MgGeSb2 [I-42d, no. 122] / r2SCAN+rVV10 / mass density 4.55 g/cc / E_compound − E_competing phases 94 meV/atom / cohesive energy (E_coh) 2.98 eV/atom